Calculated properties

rev-vdW-DF2 predicts that a 2D sheet of TaMoSe4 in Cm, monoclinic (2 layers thick) has a D(E) averaged from about 0.2 eV below to about 0.2 eV above EF of 0.610 states/eV per atom.

r2SCAN meta-GGA gives a (0001) slab of Cu (~10 Å thick, outermost Cu replaced by Au) a D(E) averaged from about 0.2 eV below to about 0.2 eV above EF of 0.288 states/eV per atom.

DFT (PBEsol) predicts that α-Ta2C (10-10) (film 5.4 angstroms in thickness) has a specific surface energy of 3.8 J/m².

PW91 predicts that NbSiC2 in P63mc, hexagonal has a D(E) averaged from about 0.4 eV below to about 0.4 eV above EF of 0.412 states/eV per atom.

DFT (PBE) gives Fe substituting for Ti in rhombohedral BaTiO3 in R3m (1 in 7) a lattice parameter a of 5.741 Å, a unit cell dimension c of 7.098 Å, an average bond length at the dopant site (3 nearest neighbors) of 1.848 Å and a relative variation of the volume per atom of -0.236 %.

DFT (PBEsol) gives the Bi_Si defect (site 1 of 2) in GeSi3O8 in Cmmm, orthorhombic (1 of 12 replaced) a total spin magnetic moment of the cell of 0.924 Bohr magnetons and a largest local spin magnetic moment μ_spin of 0.236 Bohr magnetons.

non-SCC DFTB (tight binding) gives Si2CN4 in Aea2, orthorhombic a volume per atom of 12 Å³/atom.

DFT (PBE) predicts that the Va_Ta^0 defect in Li2TaNbO6 in R3, rhombohedral (40-atom supercell, referenced to the pure elements) (remark: doubtful: it includes the strain energy of another functional's geometry) has a formation enthalpy of 17.4 eV.

r²SCAN+D3(BJ) gives the Ta_i^0 defect in WTaS3Se in P3m1, trigonal (24-atom host supercell) a D(E) averaged from about 0.4 eV below to about 0.4 eV above EF of 0.301 states/eV per atom.

r2SCAN meta-GGA gives the (010) surface of Ti3MoN2 in Imm2 (8.3 Å film) a work function Φ of 3.6 eV.

PBE+D3(BJ) gives the F_O defect in sinoite (Si2N2O) (1 of 6 replaced) (remark: doubtful: it includes the strain energy of another functional's geometry) a ΔE_sub of 3.8 eV.

DFT (PBEsol) predicts that In4GaPAs4 (100) in I-4m2, tetragonal (film 4.2 angstroms in thickness) has a computed direct band gap of 1.167 eV.